First-principles data

Calculations on Nb6Mo (C2/m) with DFT (PBEsol) yield a density of states within about 0.2 eV of the Fermi level of 1.204 states/eV per atom, a shear modulus (Hill average) of 34.03 GPa, a Young's modulus (Hill average) of 96.43 GPa, a Poisson's ratio (Hill average) of 0.417, a longitudinal speed of sound in a polycrystal of 5.136 km/s and a transverse speed of sound in a polycrystal of 1.940 km/s. With PBEsol+SOC, we obtain for Ti$_{3}$ReCo$_{2}$ (P4/mmm) a density of states within about 0.2 eV of the Fermi level of 0.730 states/eV per atom. Calculations on Y2TeS (P63/mmc) with r2SCAN meta-GGA yield a density of states within about 0.2 eV of the Fermi level of 0.273 states/eV per atom. With rSCAN, we obtain for Cr$_{2}$Mn$_{3}$Al (P4/mmm) (under an applied pressure of 5 GPa) a density of states within about 0.2 eV of the Fermi level of 0.505 states/eV per atom. With HSE06 hybrid DFT, we obtain for Mg$_{4}$GaSn (P4/mmm) a density of states within about 0.2 eV of the Fermi level of 0.312 states/eV per atom. With vdW-DF-cx, we obtain for AlZn$_{3}$ (Pm$\bar{3}$m) (at the lattice parameters of AlPd$_{3}$) a density of states within about 0.2 eV of the Fermi level of 0.291 states/eV per atom and a mean Fermi velocity of 13.56 10⁵ m/s. With OFR2, we obtain for YRh$_{2}$PtB (P4/mmm) a density of states within about 0.2 eV of the Fermi level of 0.059 states/eV per atom. With r2SCAN meta-GGA, we obtain for Sn$_{2}$GePb$_{5}$ (Cmm2) (+2% isotropic strain within the (001) plane) a density of states within about 0.2 eV of the Fermi level of 0.204 states/eV per atom, an energy relative to the unstrained cell of 3.640 meV/atom and a mean in-plane stress, positive in tension of 0.761 GPa. Calculations on ZrTiAu$_{8}$ (P4/m) with DFT-LDA (remark: doubtful) yield a density of states within about 0.2 eV of the Fermi level of 0.543 states/eV per atom. Calculations on ZrVC (C2/m) (at the lattice parameters of ZrTiC) with DFT (PBEsol) yield a density of states within about 0.2 eV of the Fermi level of 0.835 states/eV per atom, a Drude plasma energy (mean over directions) of 2.627 eV and a resistivity times mean free path, ρλ (mean over directions) of 17.57 10⁻¹⁶ Ω m². Calculations on ZrNbGe2Sb2 (P4mm) with r2SCAN meta-GGA yield a density of states within about 0.2 eV of the Fermi level of 0.281 states/eV per atom. With DFT-LDA, we obtain for Ca$_{2}$Ga$_{3}$Al (Cm) a density of states within about 0.2 eV of the Fermi level of 0.339 states/eV per atom. Calculations on In$_{2}$Se (P$\bar{3}$m1) (-1% isotropic strain within the (11$\bar{2}$0) plane) with DFT (PBEsol) yield a density of states within about 0.2 eV of the Fermi level of 0.312 states/eV per atom, a mean Fermi velocity of 9.127 10⁵ m/s, an energy relative to the unstrained cell of 1.306 meV/atom and a mean in-plane stress, positive in tension of -0.786 GPa. With DFT (PBEsol), we obtain for NdRuSi$_{3}$ (I4mm) a density of states within about 0.2 eV of the Fermi level of 1.255 states/eV per atom, a spin polarisation near the Fermi level of 65.42 % and a largest spin moment on one atom of 3.118 μB. Calculations on MnFe$_{2}$Ga (Fm$\bar{3}$m) (at the lattice parameters of MnFe$_{2}$Si) with WC yield a density of states within about 0.2 eV of the Fermi level of 0.365 states/eV per atom, a mean Fermi velocity of 1.666 10⁵ m/s, a spin polarisation near the Fermi level of 70.40 % and a largest spin moment on one atom of 2.102 μB. Calculations on Ga$_{3}$AlPSb$_{3}$ (R3m) with HSE06 hybrid DFT yield a density of states within about 0.2 eV of the Fermi level of 0.019 states/eV per atom. With r²SCAN+D3(BJ), we obtain for Cu$_{3}$Ge (Pm$\bar{3}$m) a density of states within about 0.2 eV of the Fermi level of 0.295 states/eV per atom and a mean Fermi velocity of 10.31 10⁵ m/s. With r²SCAN+SOC, we obtain for Ti$_{5}$Ir (Cmmm) a density of states within about 0.2 eV of the Fermi level of 1.226 states/eV per atom. Calculations on In$_{2}$Al$_{2}$GaN$_{4}$As (Imm2) with r2SCAN meta-GGA yield a density of states within about 0.2 eV of the Fermi level of 0.032 states/eV per atom. With mBEEF, we obtain for ScPtP (P-6m2) a density of states within about 0.2 eV of the Fermi level of 0.375 states/eV per atom and a mean Fermi velocity of 5.516 10⁵ m/s. Calculations on Ti$_{2}$N (R$\bar{3}$m) with HISS yield a density of states within about 0.2 eV of the Fermi level of 0.572 states/eV per atom and a mean Fermi velocity of 4.334 10⁵ m/s. Calculations on TiNbCo$_{4}$Al$_{2}$ (Pmm2) with DFT (PBEsol) (remark: doubtful: the average over energy may be far from the value at the Fermi level itself, and can even change the other way) yield a density of states within about 0.2 eV of the Fermi level of 0.963 states/eV per atom. With r²SCAN+SOC, we obtain for PdSbAs (Pmn21) (+1.6% biaxial strain in the (001) plane) a density of states within about 0.2 eV of the Fermi level of 0.358 states/eV per atom, an energy relative to the unstrained cell of 6.559 meV/atom and a mean in-plane stress, positive in tension of 3.022 GPa. Calculations on AgCu$_{3}$Ga$_{2}$ (P3m1) with HSE06 hybrid DFT yield a density of states within about 0.2 eV of the Fermi level of 0.235 states/eV per atom. With r²SCAN+rVV10, we obtain for CrNi$_{3}$Zn$_{2}$ (P4/mmm) (at the lattice parameters of MoNi$_{3}$Zn$_{2}$) a density of states within about 0.2 eV of the Fermi level of 0.716 states/eV per atom. Calculations on ScAlSi (Cmcm) with r²SCAN-L yield a density of states within about 0.2 eV of the Fermi level of 0.307 states/eV per atom. Calculations on Ce$_{3}$FeN (Pm$\bar{3}$m) with DFT (PBEsol) (remark: not the ground state) yield a density of states within about 0.2 eV of the Fermi level of 2.560 states/eV per atom, a spin polarisation near the Fermi level of -21.94 %, a shear modulus (Hill average) of 26.66 GPa, a Young's modulus (Hill average) of 72.06 GPa, an elastic constant C11 of 161.3 GPa and an elastic constant C12 of 40.74 GPa. Calculations on Co$_{3}$CuAl$_{2}$ (P4mm) (+1.5% isotropic strain within the (001) plane) with r2SCAN meta-GGA yield a density of states within about 0.2 eV of the Fermi level of 0.684 states/eV per atom, a spin polarisation near the Fermi level of -49.33 %, a largest spin moment on one atom of 1.748 μB, an energy relative to the unstrained cell of 0.905 meV/atom and a mean in-plane stress, positive in tension of 1.226 GPa. With TM, we obtain for YLaSi2 (Amm2) a density of states within about 0.2 eV of the Fermi level of 0.720 states/eV per atom and a mean Fermi velocity of 3.023 10⁵ m/s. With r²SCAN+SOC, we obtain for HfCo$_{2}$Au (P4/mmm) a density of states within about 0.2 eV of the Fermi level of 0.315 states/eV per atom, a largest spin moment on one atom of 0.785 μB and a largest orbital moment on one atom, in size of 0.031 μB. Calculations on WGeSi (C2/m) with DFT-LDA yield a density of states within about 0.2 eV of the Fermi level of 0.165 states/eV per atom. With HISS, we obtain for Hf$_{4}$C$_{2}$SbP (P$\bar{6}$m2) a density of states within about 0.2 eV of the Fermi level of 0.369 states/eV per atom.